Simulation summary

Compound, Symmetry, Case, Method, ΔE_sub [eV]
rhombohedral Fe6CoPd, "R-3m, #166", "Ru-on-Fe substitution (RuFe) (next to 1 Co, 10 Fe and 3 Pd), 1 in 24", PET-OMat-S (machine-learned potential), 0.8